Simulation summary

Task: estimate the r²SCAN result for trigonal CuLuS2 (P3m1).
Answer: highest polar longitudinal frequency 360 cm-1

Q: What does r²SCAN give for monoclinic Au2F8Zn (P21/c) (at 300 K)?
A: The median speed (heat carriers along the worst direction) is 0.83 km/s and the median lifetime (heat carriers along the worst direction) is 7.7 ps.

Task: estimate the r²SCAN result for hexagonal BrLi10N3 (P-6m2).
Answer: nearest neighbours (Li–N) 1.92 Å and nearest neighbours (Li–Br) 2.88 Å

Q: What does r²SCAN give for Sr2Bi2O2S3 (C2/m) (at 300 K)?
A: The median speed (heat carriers along the worst direction) is 1.2 km/s and the median lifetime (heat carriers along the worst direction) is 8.9 ps.